Calculated properties

PBE0-D3(BJ) gives the gas-phase reaction GaF3(py) → GaF3 + pyridine (py: pyridine) a Ga-N distance to the leaving ligand in the reactant of 2.012 Å, a total Wiberg-Mayer bond order to the leaving ligand of 0.46, a relaxed force constant of the bond that breaks of 155 N/m, a Bader charge on the leaving ligand in the reactant of 0.18 e and an electronic dissociation energy to unrelaxed fragments of 209 kJ/mol.
optB88-vdW//rev-vdW-DF2 gives the reaction Ti(C2H5)F3* + H* → TiF3* + C2H6* on Al-terminated Al3Ti(110) (remark: this method puts whole depositions too far uphill) a reaction energy (each species adsorbed separately) of 0.05 eV.